formula, symmetry, method, volume after relaxation with a machine-learning interatomic potential instead of DFT [Å^3/atom], energy of formation ΔEf from a machine-learned interatomic potential at the geometry optimized with that potential rather than DFT [eV per atom], "energy relative to competing phases from a machine-learning potential, on a geometry optimized with the potential but not with DFT [meV atom⁻¹]"
As4La3Sc, P2/m, "a learned potential, on a structure that the potential relaxed and DFT didn't", 28.48, -1.518, 183
TiMoN3, Pnma, "a learned potential, on a structure that the potential relaxed and DFT didn't", 9.09, -0.696, 244
LaFe3O6, Iba2, "a learned potential, on a structure that the potential relaxed and DFT didn't", 11.91, -2.181, 133
BaMnCo8Si4, I4/mcm, "a learned potential, on a structure that the potential relaxed and DFT didn't", 12.82, -0.279, 120